Simulation summary

formula; space group; system; theory; remark; result
bare Co(0001) slab; -; "C atom (in C2H5; bonded to 3 H and C) of the adsorbed product of the step ZnEt* → Zn* + Et* (earlier: ZnEt2 dissociates at its bond to Et), areal coverage of 1.19 per square nanometer"; r2SCAN ΔSCF on r2SCAN+rVV10 geometries; "its lab check passed, but had no case like this; the product may have lower forms"; core-level C 1s binding energy (from the Fermi level, calibrated to one measured line) 284.62 eV
monoclinic HfO2; P21/c; La on Hf's site next to Zr on Hf's site, charge +1, spin 1, about C1 symmetry, nucleus: O with 2 Hf at 2.05 to 2.11 Å, 1 O at 2.10 Å and 1 La at 2.34 Å, 3.36 Å from the atom with the most spin; PBEsol on HSE06 geometries; -; "isotropic ¹⁷O hyperfine coupling a -17.6 MHz; axial ¹⁷O hyperfine coupling b (A∥ = a + 2b) -33.6 MHz; quadrupole coupling eQVzz/h of ¹⁷O -6.30 MHz; net spin on the atom (in its Voronoi cell) 0.418 electrons"
amorphous In-Zn-O with In:Zn = 1:5; -; "Zn atom (bonded to 4 O; 3.52 Å from the defect) at an O vacancy holding two H (charge 0; as two H on metals; the missing O was bonded to 4 Zn; nearest metals Zn at 1.9 Å, Zn at 1.9 Å, Zn at 2.3 Å, Zn at 2.4 Å and Zn at 3.1 Å)"; r2SCAN; "such values missed their lab check; a learned potential made the glass; the sign means little, as η is near 1"; "quadrupole coupling C_Q of ⁶⁷Zn 14.1 MHz; field-gradient asymmetry η 0.94"
reaction Al(CH3CH(CH2)CH3)(iPr-amd)* → Al(iPr-amd)* + CH3CH(CH2)CH3* on Al-terminated Ni2Al3(10-11); -; iPr-amd: N,N'-diisopropylacetamidinate; harmonic transition-state theory on r2SCAN+rVV10//rev-vdW-DF2; "the same calculation in rev-vdW-DF2 missed its lab check on barriers; a much lower path may exist"; "log10 of the forward rate constant in s⁻¹ (200 °C) 0.9; log10 of the forward rate constant in s⁻¹ (300 °C) 3.4; log10 of the forward rate constant in s⁻¹ (400 °C) 5.2; log10 of the backward rate constant in s⁻¹ (300 °C, per site at unit coverages) 5.7"